Calculations on interstitial H in amorphous In-Ga-Zn-O with an In:Ga:Zn atomic ratio of 2:3:1 (E_F = E_CBM, μ = ½E(H2)) with HISS (remark: a learned potential made the glass; the activation energy is too high, to judge by measurements) yield a standard deviation over samples of the lowest formation energy plus long-range migration barrier (charge +1) of 0.12 eV.